Computed values

Formula  Symmetry  System  Theory  Calculated minimum direct energy gap [eV]  measured
ordered In0.2Ga0.8P  R3m  external pressure of 1.5 GPa  SCAN  1.482  -
zincblende Si0.5Ge0.5  -  biaxially strained by +2.4% in the (110) plane  HSE  1.503  -
LiCdPO4  I-4  +1.6% biaxial strain in the (110) plane, other dimensions held  HSE06@PBE  5.303  -
ordered MoS0.5Se1.5  -  free-standing 2D crystal, +3.2% uniaxial strain along the shortest lattice vector  r²SCAN  1.582  -
ordered Sn0.2Si0.8C  P3m1  -  HSE06@PBE  3.487  -
ZrPtS4  P2/m  +1.6% biaxial strain in the (100) plane  GGA-PBE  0.825  -
K2Li2GeSe4  Fddd  -  HSEsol  2.236  -
tin nitride  I-43d  -  WC  0.209  Sn3N4 (γ, spinel, Fd-3m): band gap = 1.55 eV
ordered AlP0.75As0.25  I-42m  biaxially strained by -0.5% in the (001) plane  HSE06@PBE  2.234  -
ScSbSe2Te  R3m  -  GW (G0W0 from PBE)  1.447  -
CdLaScO4  I4mm  -  HSE  3.215  -
ZnSiN2  R-3m  -  HSE06@PBE  4.085  -